First-principles data

1. CsCdBr₃ (caesium cadmium bromide) in P6₃/mmc, No. 194, (10-10) surface plane, 13.2 Å film: PBEsol valence band maximum below the vacuum level 5.75 eV